Calculated properties

| compound | space group | theory | result |
|---|---|---|---|
| Rb3MnH8 | P6_3mc | r²SCAN+SOC | local orbital moment on Mn for spin quantisation along the c axis 0.001 Bohr magnetons; m_orb(Mn) for M ∥ a 0.003 Bohr magnetons |
| Na3CrCl6 | P-31c | r²SCAN+SOC | local orbital moment on Cr for spin quantisation along the c axis -0.017 Bohr magnetons |
| Fe5Al4 | I4/mmm | r²SCAN+SOC | local orbital moment on Al for spin quantisation along the c axis -0.002 Bohr magnetons; m_orb(Al) for M ∥ a -0.001 Bohr magnetons |
| V2Co3Si | P63/mmc | r²SCAN+SOC | local orbital moment on Co for spin quantisation along the c axis 0.038 Bohr magnetons |
| CrPd6Te | P4/mmm | r²SCAN+SOC | local orbital moment on Cr for spin quantisation along the c axis 0.017 Bohr magnetons; m_orb(Cr) for M ∥ a 0.022 Bohr magnetons |
| MnNb3S6 | P6_322 | r²SCAN+SOC | local orbital moment on Mn for spin quantisation along the c axis 0.007 Bohr magnetons; m_orb(Mn) for M ∥ a 0.011 Bohr magnetons |
| Fe4Pt5Cu | P4/mmm | r²SCAN+SOC | m_orb(Cu) for M ∥ a -0.012 Bohr magnetons |
| FeCo3B4 | Pm | r²SCAN+SOC | m_L(Fe) with the spin axis along [1 0 0.34] 0.028 Bohr magnetons; m_L(Fe) with the spin axis along [−0.58 0 1] 0.020 Bohr magnetons |
| FeNiPdPt | I-4m2 | r²SCAN+SOC | local orbital moment on Fe for spin quantisation along the c axis 0.077 Bohr magnetons; local orbital moment on Pd for spin quantisation along the c axis 0.003 Bohr magnetons; local orbital moment on Pt for spin quantisation along the c axis 0.127 Bohr magnetons; m_orb(Fe) for M ∥ a 0.079 Bohr magnetons; m_orb(Ni) for M ∥ a 0.053 Bohr magnetons |
| TiMnAs2 | P-3m1 | r²SCAN+SOC | local orbital moment on Mn for spin quantisation along the c axis 0.013 Bohr magnetons; m_orb(Mn) for M ∥ a 0.020 Bohr magnetons |
| Cu2ZnMnS4 | I-42m | r²SCAN+SOC | local orbital moment on Mn for spin quantisation along the c axis -0.002 Bohr magnetons; local orbital moment on S for spin quantisation along the c axis -0.002 Bohr magnetons; m_orb(Mn) for M ∥ a 0.003 Bohr magnetons; m_orb(S) for M ∥ a -0.002 Bohr magnetons |
| Y2MnInC | P4/mmm | r²SCAN+SOC | local orbital moment on Mn for spin quantisation along the c axis 0.012 Bohr magnetons; local orbital moment on In for spin quantisation along the c axis 0.006 Bohr magnetons; m_orb(Mn) for M ∥ a 0.005 Bohr magnetons; m_orb(In) for M ∥ a 0.003 Bohr magnetons |
| Zr8Mn | I4/mmm | r²SCAN+SOC | local orbital moment on Mn for spin quantisation along the c axis -0.005 Bohr magnetons; m_orb(Mn) for M ∥ a -0.005 Bohr magnetons |
| Co2Pt | Pnma | r²SCAN+SOC | Pt orbital magnetic moment (spin quantization axis along b) 0.095 Bohr magnetons; m_orb(Pt) for M ∥ a 0.086 Bohr magnetons |
| MnCo3 | P4/mmm | r²SCAN+SOC | local orbital moment on Mn for spin quantisation along the c axis 0.013 Bohr magnetons; m_orb(Mn) for M ∥ a 0.016 Bohr magnetons |
| VIrPtZn | P4mm | r²SCAN+SOC | local orbital moment on Ir for spin quantisation along the c axis 0.006 Bohr magnetons; m_orb(V) for M ∥ a 0.028 Bohr magnetons; m_orb(Ir) for M ∥ a 0.031 Bohr magnetons |
| MnRh5Ir2 | I4/mmm | r²SCAN+SOC | local orbital moment on Mn for spin quantisation along the c axis 0.023 Bohr magnetons; local orbital moment on Ir for spin quantisation along the c axis 0.028 Bohr magnetons; m_orb(Mn) for M ∥ a 0.022 Bohr magnetons; m_orb(Ir) for M ∥ a 0.022 Bohr magnetons |
| Co12Ge4C | P4/mmm | r²SCAN+SOC | local orbital moment on C for spin quantisation along the c axis 0.008 Bohr magnetons; m_orb(C) for M ∥ a -0.006 Bohr magnetons |
| Cu2MnSnSe2S2 | C2 | r²SCAN+SOC | m_L(Mn) with the spin axis along [0.55 0 1] 0.011 Bohr magnetons; Mn orbital magnetic moment (spin quantization axis along b) 0.007 Bohr magnetons |
| VZn3 | R-3m | r²SCAN+SOC | m_L(V) with the spin axis along [0.29 −0.29 1] -0.021 Bohr magnetons |
| μ-Nb7Ni6 | - | r²SCAN+SOC | local orbital moment on Ni for spin quantisation along the c axis 0.016 Bohr magnetons; m_orb(Ni) for M ∥ a 0.011 Bohr magnetons |
| VFeRuGe | F-43m | r²SCAN+SOC | local orbital moment on Fe for spin quantisation along the c axis 0.037 Bohr magnetons; local orbital moment on Ru for spin quantisation along the c axis 0.006 Bohr magnetons; m_orb(Fe) for M ∥ a 0.037 Bohr magnetons |
| FeGe2 | C2/m | r²SCAN+SOC | Fe orbital magnetic moment (spin quantization axis along b) 0.041 Bohr magnetons; m_L(Fe) with the spin axis along [−0.37 0 1] 0.040 Bohr magnetons |
| Cs2LiCrI6 | P-3m1 | r²SCAN+SOC | m_L(Cr) with the spin axis along [−0.19 −0.39 1] 0.058 Bohr magnetons; m_L(I) with the spin axis along [−0.19 −0.39 1] 0.012 Bohr magnetons; m_orb(I) for M ∥ a 0.011 Bohr magnetons |
| Sc2CoNi | P4/mmm | r²SCAN+SOC | local orbital moment on Sc for spin quantisation along the c axis -0.006 Bohr magnetons; m_orb(Sc) for M ∥ a -0.006 Bohr magnetons |
| RbMnSe2 | I-4m2 | r²SCAN+SOC | local orbital moment on Mn for spin quantisation along the c axis 0.030 Bohr magnetons; local orbital moment on Se for spin quantisation along the c axis 0.023 Bohr magnetons; m_orb(Mn) for M ∥ a 0.027 Bohr magnetons; m_orb(Se) for M ∥ a 0.028 Bohr magnetons |
| KMnVS3 | Cmcm | r²SCAN+SOC | m_L(Mn) with the spin axis along [0.05 1 −0.01] 0.008 Bohr magnetons; m_L(Mn) with the spin axis along [1 0 −0.27] 0.007 Bohr magnetons; m_L(V) with the spin axis along [1 0 −0.27] -0.026 Bohr magnetons |
| VNiRh2 | P4/mmm | r²SCAN+SOC | local orbital moment on Rh for spin quantisation along the c axis 0.021 Bohr magnetons; m_orb(Ni) for M ∥ a 0.033 Bohr magnetons; m_orb(Rh) for M ∥ a 0.023 Bohr magnetons |
| GaCrF3 | P-1 | r²SCAN+SOC | m_L(Cr) with the spin axis along [1 0.69 0.18] -0.031 Bohr magnetons; m_L(Cr) with the spin axis along [0.15 −0.06 1] -0.011 Bohr magnetons |
| Ni14GaSn | P4/mmm | r²SCAN+SOC | local orbital moment on Sn for spin quantisation along the c axis 0.002 Bohr magnetons; m_orb(Sn) for M ∥ a 0.001 Bohr magnetons |
| Mn2FeRu | P4mm | r²SCAN+SOC | local orbital moment on Fe for spin quantisation along the c axis 0.052 Bohr magnetons; local orbital moment on Ru for spin quantisation along the c axis 0.037 Bohr magnetons; Fe orbital magnetic moment (spin quantization axis along b) 0.060 Bohr magnetons; Ru orbital magnetic moment (spin quantization axis along b) 0.032 Bohr magnetons |
| SrVO(PO4) | C2/c | r²SCAN+SOC | m_L(V) with the spin axis along [−0.37 0 1] -0.033 Bohr magnetons; m_L(V) with the spin axis along [1 0 0.62] -0.025 Bohr magnetons |